DFT results

formula, system, method, remark, core-level O 1s binding-energy shift (relative to O bonded to H and O in gaseous H2O2) [eV]
α-cristobalite SiO₂(101) surface with 4.9 single silanol groups per nm², "O atom (in H3O2Si; bonded to O and Si) of the adsorbed product of the step O-SiH3* + H2O2 → O-SiH2(OOH)* + H2 (earlier: SiH3(NiPr2) binds at O-H and loses NiPr2 as HNiPr2), coverage = 0.61/nm2", HSE06 ΔSCF on r2SCAN+rVV10 geometries, "not checked against measurements; the product may have lower forms; less sure, as electrons probably drifted into a level that the hole pulls down", -1.69